DFT results

B2 MgLi [Pm-3m, cubic] was studied in PBE, where its bulk modulus equals 26 GPa. ordered AlAs0.5P0.5 [P4/mmm, tetragonal] (1 + 1 superlattice) was studied in GFN1-xTB (tight binding), where its bulk modulus equals 89 GPa. NiPd [P4/nmm] (2 + 2 superlattice) was studied in MACE-MPA-0 (machine-learned potential), where its bulk modulus equals 180 GPa.